orthorhombic Cd₂SiO₄ in No. 70, temperature: 300, carriers: electrons, doping: 19; r²SCAN; mobility of electrons at 300 K by AMSET along the second-best axis 63 cm²/(V s); share of polar phonons in the pure crystal's scattering of electrons at 300 K 99 %; rate at which polar phonons scatter electrons in the pure crystal at 300 K 79.9 per ps; electrons' deformation potential 5.2 eV; electronic permittivity, as AMSET was given it 3.7; static permittivity, as AMSET was given it 10.8